Simulation summary

[PBE0-D3(BJ)//ωB97X-D3(BJ)] the gas-phase dissociative electron attachment e⁻ + HCOCl → CHCl + O⁻ (remark: not checked against measurements; a ground state's spin is unsure): 0 K thermochemical threshold energy = 6.48 eV
[r²SCAN-D4//ωB97X-D3(BJ)] gas-phase dissociative electron attachment e⁻ + Ga(dmae) → Ga + dmae⁻, dmae: 2-dimethylaminoethoxo (remark: not checked against measurements): 0 K thermochemical threshold energy = 2.66 eV
[CCSD(T)//ωB97X-D3(BJ)] gas-phase electron-impact dissociative ionization PO(OH)2 + e⁻ → OH⁺ + PO(OH) + 2e⁻ (remark: not checked against measurements): 0 K thermochemical threshold energy = 15.26 eV
[PBE0-D3(BJ)//ωB97X-D3(BJ)] dissociative ionization of gaseous BH(PH3) to BH⁺ + PH3 + 2e⁻ by electron impact (remark: not checked against measurements): 0 K thermochemical threshold energy = 10.91 eV
[B2GP-PLYP-D3(BJ)//ωB97X-D3(BJ)] gas-phase dissociative electron attachment e⁻ + SiH2MeCl → SiH2Cl + CH3⁻ (remark: not checked against measurements): 0 K thermochemical threshold energy = 3.85 eV
[B2GP-PLYP-D3(BJ)//ωB97X-D3(BJ)] the gas-phase ion-pair formation e⁻ + W(iPr)F5 → W(iPr)F4⁺ + F⁻ + e⁻ (remark: not checked against measurements): 0 K thermochemical threshold energy = 8.90 eV
[ωB97M-V//ωB97X-D3(BJ)] the gas-phase dissociative ionization e⁻ + SnH3(iPr) → SnH2(iPr) + H⁺ + 2 e⁻ (remark: not checked against measurements): 0 K thermochemical threshold energy = 16.66 eV
[B2GP-PLYP-D3(BJ)//ωB97X-D3(BJ)] gas-phase dissociative attachment (e + SiF3(NCO) → NCO⁻ + SiF3) (remark: not checked against measurements): 0 K thermochemical threshold energy = 1.96 eV